DFT results

crystal & space group & system & theory & theoretical smallest direct gap [eV] \\
\hline
Pb3Sn2S5 & C2/m, #12 & [100]–[010] shear strain: +1.12% & HSE06 & 0.395 \\